First-principles data

Calculations on the O atom (of those within 4 Å) whose 1s level changes most at an O vacancy holding two H (charge 0) in a-InGaZnO (In:Ga:Zn = 5:1:3) with DFT-r2SCAN (remark: such values missed their lab check; a learned potential made the glass; some sites include a lasting rearrangement of the glass) yield a mean magnitude of the ¹⁷O quadrupolar coupling constant C_Q over 6 sites of 3.24 MHz, a smallest magnitude of C_Q = e²qQ/h for ¹⁷O among 6 sites of 1.80 MHz, a highest absolute value of C_Q(¹⁷O) across 6 sites of 4.71 MHz and a standard deviation (1σ) of the magnitude of the ¹⁷O quadrupolar coupling constant C_Q over 6 sites of 1.21 MHz.
Calculations on a suspended (110)-oriented film, 0.62 nm in thickness, of CoSi (P2₁3) (12 atomic layers, both faces Si-terminated and cut 0.58 Å above the next Co/Si layer, with 3.7 H atoms/nm² adsorbed in an ordered layer on the top face) with RPBE on rescaled r²SCAN geometries (remark: functionals differ widely on its moments) yield an electronic density of states D(E_F) per atom of the conducting material of 0.520 states/(eV atom).